crystal  space group  system  method  remark  result
Pt3Cr  P6_3/mmc  (0001)-oriented surface, slab thickness = 6.7 Å  r²SCAN+rVV10  -  average DOS within approximately ±0.2 eV of the Fermi level 1.218 states/eV per atom; electron spin polarization in an energy window around E_F 44.69 %; maximum spin magnetic moment on a single atom 3.650 μB
NiSi2  Fm-3m  (311) surface, 4.9 Å film  DFT-PBEsol  -  surface energy σ 1.75 J/m²
AuGeAs2  I-42d  neutral Ge vacancy, 32-atom supercell  r²SCAN+rVV10  -  average DOS within approximately ±0.4 eV of the Fermi level 0.463 states/eV per atom
Al3ZnSc3Si2  P-62m  -  DFT-PBEsol  -  volume 16.8 A^3/atom
PdPt2Te6  -  (11-20)-cut slab, ~10 Å slab cut parallel to the {10-10} planes of the hexagonal parent structure  v2-sregTM  -  E_vac − E_F 4.93 eV
Cu4MgCa2  I4/mcm  Sc substituting for Mg, 1 of 4 replaced  DFT-r2SCAN  -  lattice parameter a 7.474 Å; c-axis lattice parameter 10.31 Å; average nearest-neighbor distance at the 8-coordinate dopant site 2.890 Å; relative change in volume per atom 0.438 %
CuY2O4  Cmce  (110)-oriented surface, slab thickness = 4.9 Å  PBEsol+DMFT  -  largest screened d-shell local moment in the paramagnetic phase 0.821 μB; largest instantaneous d-shell magnetic moment 0.939 μB
Ru2GeSi  Fm-3m  (110)-oriented surface, slab thickness = 6.3 Å  DFT-r2SCAN  -  E_vac − E_F 4.80 eV
CoPdAg2F6  P-1  (110)-oriented surface, slab thickness = 6.4 Å  PBEsol+U  -  electron affinity (EA) 6.19 eV
SnGe2C  P-6m2  neutral Ge-on-Sn antisite, 32-atom cell, μ_i = μ_i(pure element)  DFT-PBEsol  -  defect formation enthalpy ΔH_f 0.42 eV
Ti5NbCo4  P4/mmm  -  PET-OMat-S (machine-learned potential)  -  Hill shear modulus 49.34 GPa; isotropic Young's modulus in the Voigt–Reuss–Hill (VRH) scheme 133.3 GPa; second-order elastic constant C11 210.5 GPa; second-order elastic constant C12 132.1 GPa; second-order elastic constant C13 119.5 GPa; second-order elastic constant C33 183.5 GPa
BaHOBr  Pnma  (010)-oriented surface, slab thickness = 10.8 Å  HSEsol+SOC  doubtful: it includes the strain energy of another functional's geometry  surface energy σ 0.33 J/m²
Zn3Cu2Rh2  R-3m  (0001)-oriented surface, slab thickness = 18.1 Å  r²SCAN+SOC  -  surface energy σ 1.54 J/m²
Ga5InSe2S4  Cm  2D form, 1 ML  r²SCAN+D3(BJ)  -  cleaving energy 0.28 J/m²
AlInTe2S  Cm  -  rVV10  doubtful: the gap is so narrow that the bands may be inverted  reciprocal of the direction-averaged inverse hole effective mass 0.441 m0
BaTeSe  Imm2  neutral Se-on-Te antisite (4-fold site), 36-atom cell, μ_i = μ_i(pure element)  r²SCAN+D4  -  defect formation enthalpy ΔH_f 0.22 eV
Y2RhSn  P21/m  (100) surface, 17.4 Å film  MACE-MPA-0 (machine-learned potential)  -  surface energy σ 0.88 J/m²
Ir7W  Fm-3m  neutral Ir vacancy (next to 12 Ir), 32-atom supercell  DFT-PBEsol  -  average DOS within approximately ±0.4 eV of the Fermi level 0.757 states/eV per atom
NiCo2Si3  P-3m1  -  AM05  -  average DOS within approximately ±0.2 eV of the Fermi level 0.455 states/eV per atom
V3Ti  Fm-3m  neutral Ti vacancy, 32-atom simulation cell, V-rich chemical potentials  DFT (LDA)  doubtful: it includes the strain energy of another functional's geometry  defect formation enthalpy ΔH_f 2.67 eV
Al4Zn4Mg5  I4/m  -  DFT-r2SCAN  -  ΔE_f -0.03 eV/atom
Sc2PAs  R-3m  (11-20)-oriented surface, slab thickness = 9.4 Å  HISS  -  calculated band gap E_g 0.00 eV
Pt2S3Se  -  Te substituting for S (site 1 of 3) in a sheet, doped with 16.7% tellurium  WC  doubtful  IP 5.47 eV
KH3O2  P2_1/c  neutral O vacancy (3-fold site), 24-atom supercell  DFT-r2SCAN  -  calculated maximum bandgap in the neighbourhood of the Fermi energy 4.952 eV; calculated energy gap between occupied and unoccupied states 4.952 eV